Computed values

reaction CCHOH* + O* → CCHO* + OH* on the Ru(0001) surface by rev-vdW-DF2 (remark: not checked against measurements) → energy change of the surface reaction, each species adsorbed on its own 0.56 eV
reaction MoO(OH)Cl<sub>2</sub>* + H* → MoOCl<sub>2</sub>* + H<sub>2</sub>O* on the Mo(321) surface by r2SCAN+rVV10//rev-vdW-DF2 (remark: this method puts whole depositions too far uphill) → energy change of the surface reaction, each species adsorbed on its own 1.45 eV